Simulation summary

## Si27C18O45H54 model of porous organosilicate glass (SiCOH) with two methyls for every three silicon atoms, reaction Si-O + HBr → Si-Br + H-O of one molecule with one Si-O bond, attack on Si bonded to 4 O, cleaving one typical 1.61 Å bond to O that bridges 2 Si at 143°
PBE0-D3(BJ) on r²SCAN+rVV10 geometries results
remark: not checked against measurements; the glass is a bond-switching model
encounter complex energy relative to the infinitely separated molecule and glass: -0.41 eV

## HCOOH(ads) → HCOO(ads) + H(ads) on Mo(110) at a F precoverage of 10.7 nm⁻², 1.12 nm² of surface per periodic cell
RPBE//rev-vdW-DF2 results
remark: the layer rearranges into a higher form than its reference, and a lower one may exist; the layer has a lower arrangement that the search missed; the barrier may be too high, as the path starts above the reactants' lowest state
ETS − EIS, with the adsorbed reactant as initial state: 0.69 eV
transition-state energy relative to the separately adsorbed products: 1.68 eV

## rocksalt tin arsenide, orientation-averaged, single crystal, diffuse surface scattering (p = 0)
r²SCAN+SOC + a Boltzmann size-effect model results
remark: not checked against measurements; its bulk resistivity comes from a calculation that missed its lab check; the phonons aren't converged
ρ(295 K) of a square wire, w = h = 5 nm: 30.2 μΩ-cm
ρ(295 K) of a square wire, w = h = 10 nm: 19.6 μΩ-cm
ρ(295 K) of a square wire, w = h = 20 nm: 14.4 μΩ-cm
ρ(295 K) of a square wire, w = h = 50 nm: 11.4 μΩ-cm

## a-InGaZnO4 (cooling rate 270 K/ps), O atom (bonded to 3 In and 1 Zn at 1.97 to 2.21 Å), defect-free, melt-quenched sample 7
DFT-r2SCAN results
remark: such values missed their lab check; a learned potential made the glass
¹⁷O quadrupole coupling constant (C_Q): 2.02 MHz
asymmetry parameter of the nuclear quadrupole interaction: 0.66

## surface-fluorinated bixbyite In2O3(111) (3.4 × 10¹⁴ bridging F/cm²) after HF uptake of 0.6 × 10¹⁴ cm⁻², removal of one surface atom as InF3(g), simulation cell with a 1.78 nm² cross-section parallel to the surface
r²SCAN+rVV10 results
remark: not checked against measurements; an upper bound
ΔE_rem (minimum over sites found, any ligands supplied by the surface): 6.85 eV

## SiOCH model surface of methylated a-SiO2 (2.8 Si-CH3/nm², 1.4 OH/nm²), (tert-butyl)phosphine adsorbed, cell footprint 1.45 nm²
HSE06-D3(BJ)//r²SCAN+rVV10 results
remark: not checked against measurements; one patch of a glass that a learned potential made; the slab may have a lower form
molecular adsorption energy (negative if bound): -0.77 eV

## sphalerite-structure AlN:(Zn,Ti) with 16.7 at.% Zn and 16.7 at.% Ti relative to all cations, zero external stress, random alloy modelled by one Al32Zn8Ti8N48 SQS
r²SCAN+rVV10 results
effective CN of N: 3.9
d_mean(N), bond length: 1.912 Å

## 1,2,4-triazole adsorbed on Si0.5Ge0.5(100)-(2×1), with one H on each dimer atom, coverage 0.82 per nm², intact
r²SCAN+rVV10 results
remark: not checked against measurements; one random arrangement of the alloy
adsorption energy, defined as E(adsorbate/surface) − E(surface) − E(free adsorbate): -0.30 eV

## SiHCl3 adsorbed on amorphous Al2O3 with 7.2 OH per nm², coverage 0.90 per nm², intact
RPBE-D3//r²SCAN+rVV10 results
remark: not checked against measurements; one small patch, and a learned potential made the glass; the surface is metastable, as it has a lower form; at best metastable, as a reacted form is lower in r2SCAN+rVV10; a bond of the surface opens
adsorption energy, defined as E(adsorbate/surface) − E(surface) − E(free adsorbate): -0.82 eV

## dissociative ionization of gaseous SnI4 into SnI3 + I⁺ + 2 e⁻ by electron impact
ωB97M-V//ωB97X-D3(BJ) results
remark: not checked against measurements
thermochemical threshold at 0 K: 12.53 eV

## beta-Si3N4 (P63/m), Au on Si's site, charge -3, Au relaxed off the site, no free-carrier scattering, 1e20 defects/cm³
r²SCAN + T-matrix and Boltzmann transport results
remark: this method missed its lab check on dopants that give free carriers; the defect's scattering is probably a little low; this method makes the pure crystal's conductivity far too high
average inverse relaxation time for phonon-defect scattering at 2 THz (force-constant change ΔK only): 3.3 ns⁻¹
average inverse relaxation time for phonon-defect scattering at 3 THz (force-constant change ΔK only): 70 ns⁻¹
average inverse relaxation time for phonon-defect scattering at 4 THz (force-constant change ΔK only): 210 ns⁻¹
average inverse relaxation time for phonon-defect scattering at 6 THz (force-constant change ΔK only): 260 ns⁻¹
average inverse relaxation time for phonon-defect scattering at 8 THz (force-constant change ΔK only): 250 ns⁻¹
average inverse relaxation time for phonon-defect scattering at 12 THz (force-constant change ΔK only): 220 ns⁻¹

## Ni in bcc W at the Σ = 3 symmetric tilt boundary, GB plane (111), rotation axis [1-10], one impurity atom per 0.70 nm²
DFT-r2SCAN results
remark: only its sign was checked against measurements
solute-induced change in the work of separation per solute atom in the Rice-Wang model, lowest-energy site on either fracture surface (negative = embrittling): 0.22 eV
segregation-induced change in ideal work of fracture per unit area, solute at its most stable site on either fracture surface: 0.05 J m⁻²

## CH2CH* → CH2* + CH* on Si-terminated tetragonal MoSi2(112)
rev-vdW-DF2 results
remark: this method missed its lab check; the surface itself rearranges
ETS − EIS, with the adsorbed reactant as initial state: 0.65 eV

## Pt(MeCp)Me3 adsorbed on Si(100)-(2×1), with one H on each dimer atom, coverage 0.85 per nm², intact
RPBE-D3//r²SCAN+rVV10 results
remark: not checked against measurements
adsorption energy, defined as E(adsorbate/surface) − E(surface) − E(free adsorbate): -0.53 eV

## surface reaction Al(acac)(ads) → Al(ads) + acac(ads) on Rh(111), acac: acetylacetonate
optB88-vdW//rev-vdW-DF2 results
remark: this method puts whole depositions too far uphill
ΔEr (each adsorbed species calculated separately): 1.41 eV

## 3C-silicon carbide (F-43m), substitutional N on the C site, defects of charge +1, ignoring scattering from mobile carriers
PBEsol (partly with r²SCAN force constants) + T-matrix and Boltzmann transport results
remark: the same calculation in r2SCAN missed its lab check on dopants that give free carriers; the defect's scattering is probably a little low; the change in the bonds probably reaches beyond the atoms calculated
number density of defects degrading the 300 K lattice thermal conductivity by 10%: 3.2e+20 per cm³